Computed values

Task: estimate the DFT-r2SCAN result for Cd2YSi2 (I4/mmm).
Answer: average DOS within approximately ±0.2 eV of the Fermi level 0.273 states/eV per atom, intraband plasma frequency ω_p (isotropic average) 5.622 eV, Drude plasma frequency for light polarized in the basal plane 5.063 eV, free-carrier plasma energy in the c direction 6.598 eV, bulk resistivity × MFP, directional mean 14.55 10⁻¹⁶ Ω m² and resistivity–mean free path product in the basal plane 17.15 10⁻¹⁶ Ω m²

Q: What does WC give for tetragonal RuBaAs (No. 129) (in the BaRuP lattice)?
A: The average DOS within approximately ±0.2 eV of the Fermi level is 0.708 states/eV per atom.

Task: estimate the SCAN result for D022 tantalum trialuminide (No. 139) (+1% equibiaxial strain in (001)).
Answer: average DOS within approximately ±0.2 eV of the Fermi level 0.155 states/eV per atom, average electron speed at the Fermi level 3.288 10⁵ m/s, strain energy 3.271 meV/atom and mean biaxial stress (tension positive) 3.213 GPa

Q: What does SCAN give for Ti2NiAu (P4mm)?
A: The average DOS within approximately ±0.2 eV of the Fermi level is 0.739 states/eV per atom and the average electron speed at the Fermi level is 2.930 10⁵ m/s.

Q: What does DFT-HSE06 give for D023 InPd3 (-1% [001] uniaxial strain)?
A: The average DOS within approximately ±0.2 eV of the Fermi level is 0.127 states/eV per atom, the strain energy is 0.371 meV/atom and the uniaxial stress (tension positive) is -0.738 GPa.

Q: What does vdW-DF give for monoclinic ordered Sb2S0.5Se2.5 (No. 12)?
A: The average DOS within approximately ±0.2 eV of the Fermi level is 0.117 states/eV per atom.

Q: What does PBEsol+SOC give for tetragonal Cu2YGeSi (No. 107)?
A: The average DOS within approximately ±0.2 eV of the Fermi level is 0.232 states/eV per atom.

Q: What does DFT-HSE06 give for orthorhombic NbHfCo4Si4 (No. 65)?
A: The average DOS within approximately ±0.2 eV of the Fermi level is 0.303 states/eV per atom.

Task: estimate the DFT-r2SCAN result for cubic CrNb3C4 (No. 221) (-2% equibiaxial strain in (001)).
Answer: average DOS within approximately ±0.2 eV of the Fermi level 0.299 states/eV per atom, degree of spin polarisation around E_F 1.75 %, maximum atom-resolved spin moment 2.258 μ_B, strain energy 21.00 meV/atom and mean biaxial stress (tension positive) -16.26 GPa

Q: What does vdW-DF2 give for tetragonal Al2PtMo5 (No. 115)?
A: The average DOS within approximately ±0.2 eV of the Fermi level is 0.760 states/eV per atom.

Task: estimate the DFT-PBEsol result for tetragonal Sn3AuBa (No. 107).
Answer: average DOS within approximately ±0.2 eV of the Fermi level 0.264 states/eV per atom, intraband plasma frequency ω_p (isotropic average) 4.414 eV, Drude plasma frequency for light polarized in the basal plane 5.183 eV, free-carrier plasma energy in the c direction 2.176 eV, bulk resistivity × MFP, directional mean 25.27 10⁻¹⁶ Ω m² and resistivity–mean free path product in the basal plane 18.78 10⁻¹⁶ Ω m²

Q: What does HSEsol give for monoclinic BiAl2SbTe4 (No. 10)?
A: The average DOS within approximately ±0.2 eV of the Fermi level is 0.350 states/eV per atom.